First-principles data

1. tetragonal Ni₈U (I4/mmm, tetragonal): DFT-r2SCAN density 11.21 g/cm³, energy above competing phases 54 meV/atom, cohesive energy 4.83 eV/atom, states at Fermi level 0.59 per eV per atom
2. CsBSe3 (P21/c): DFT-r2SCAN density 4.25 g/cm³, energy above competing phases -8 meV/atom, cohesive energy 3.59 eV/atom
3. orthorhombic CaRh₄₈W₁₅ (Fmm2, orthorhombic): DFT-r2SCAN density 14.21 g/cm³, energy above competing phases 8 meV/atom, cohesive energy 6.26 eV/atom, states at Fermi level 0.71 per eV per atom
4. monoclinic MgSe₃Zn₂ (Cc, monoclinic): DFT-r2SCAN density 4.55 g/cm³, energy above competing phases 12 meV/atom, cohesive energy 3.08 eV/atom
5. orthorhombic CuLaS₃Sr (Pnma, orthorhombic): DFT-r2SCAN density 4.77 g/cm³, energy above competing phases -21 meV/atom, cohesive energy 5.06 eV/atom
6. PaMnGe (C2/m): DFT-r2SCAN density 11.05 g/cm³, energy above competing phases 43 meV/atom, cohesive energy 4.82 eV/atom, states at Fermi level 0.40 per eV per atom
7. hexagonal La2O3 (P-3m1): DFT-r2SCAN density 6.58 g/cm³, energy above competing phases -446 meV/atom, cohesive energy 6.96 eV/atom [lab value: density 6.51 g/cm³ (hexagonal, X-ray), cohesive energy 7.052 eV per atom (heats of formation)]
8. orthorhombic N₁₂PdZr₂₃ (Pmm2, orthorhombic), nonmagnetic calculation: DFT-r2SCAN density 6.82 g/cm³, cohesive energy 6.65 eV/atom, states at Fermi level 0.489 per eV per atom
9. triclinic HfMg₄N₄ (P1̄, triclinic): DFT-r2SCAN density 4.83 g/cm³, energy above competing phases 113 meV/atom, cohesive energy 4.74 eV/atom
10. tetradymite-type Sb₂SeTe₂: r2SCAN+rVV10 density 6.18 g/cm³, energy above competing phases -12 meV/atom, cohesive energy 2.86 eV/atom
11. monoclinic Ca₂O₆RuTi (P2₁/c, monoclinic): DFT-r2SCAN density 4.80 g/cm³, energy above competing phases 5 meV/atom, cohesive energy 5.98 eV/atom, states at Fermi level 0.26 per eV per atom
12. Na2HoWO4(PO4) (Ibca): DFT-r2SCAN density 4.96 g/cm³, energy above competing phases 24 meV/atom
13. tetragonal CdMg₂S₄Zn (I4̄2m, tetragonal): r2SCAN+rVV10 density 3.32 g/cm³, energy above competing phases 35 meV/atom, cohesive energy 3.61 eV/atom
14. orthorhombic HfPt₁₅Se₁₆ (Fmm2, orthorhombic): DFT-r2SCAN density 10.33 g/cm³, energy above competing phases 99 meV/atom, cohesive energy 4.54 eV/atom, states at Fermi level 0.24 per eV per atom
15. monoclinic CuLaSe₂ (P2₁/c, monoclinic): DFT-r2SCAN density 6.40 g/cm³, energy above competing phases -17 meV/atom, cohesive energy 4.77 eV/atom [lab value: density 6.65 g/cm³ (monoclinic, X-ray)]
16. tetragonal HNTi₄ (I4₁md, tetragonal): DFT-r2SCAN density 4.61 g/cm³, energy above competing phases 7 meV/atom, cohesive energy 5.17 eV/atom, states at Fermi level 0.35 per eV per atom
17. rhombohedral In₃Se₄ (R3̄m, rhombohedral): DFT-PBEsol density 6.29 g/cm³, energy above competing phases -8 meV/atom, states at Fermi level 0.15 per eV per atom
18. tetragonal CaSe₂Sn (I4₁/amd, tetragonal): r2SCAN+rVV10 density 4.95 g/cm³, cohesive energy 4.14 eV/atom
19. orthorhombic Ba₂N₃P (Cmce, orthorhombic): DFT-r2SCAN density 5.75 g/cm³, energy above competing phases 41 meV/atom, cohesive energy 4.71 eV/atom
20. Sr2CuZn2 (Cmcm): r2SCAN+rVV10 density 4.68 g/cm³, energy above competing phases 18 meV/atom, cohesive energy 2.42 eV/atom, states at Fermi level 0.70 per eV per atom
21. Ba5As2O2 (C2/m): r2SCAN+rVV10 density 5.22 g/cm³, energy above competing phases 69 meV/atom, cohesive energy 4.52 eV/atom
22. triclinic IrO₁₆Zr₇ (P1, triclinic): DFT-r2SCAN density 6.56 g/cm³, energy above competing phases 86 meV/atom, cohesive energy 7.16 eV/atom
23. anhydrite (CaO₄S): r2SCAN+rVV10 density 3.02 g/cm³, energy above competing phases -272 meV/atom, cohesive energy 5.23 eV/atom [lab value: density 2.96 g/cm³ (CaO4S II (anhydrite)), cohesive energy 2887.8 kJ/mol (298.15 K, enthalpy of atomisation at 298 K)]
24. tetragonal H₂RhTa₂ (I4/mmm, tetragonal): DFT-PBEsol density 14.54 g/cm³, energy above competing phases -20 meV/atom, states at Fermi level 0.30 per eV per atom